DFT results

Crystal & Symmetry & Theory & Remark & Energy of mixing from La2Pd4AgGa3 and La2Pt4AgGa3 in the P-4m2 structure [meV/atom] \\
\hline
La$_4$PdPt$_7$Ag$_2$Ga$_6$ & I-42m, No. 121 & r2SCAN & doubtful: it includes the strain energy of another functional's geometry & -5.522 \\
La2Pd2Pt2AgGa3 & I212121 & LDA & doubtful: it includes the strain energy of another functional's geometry & -4.615 \\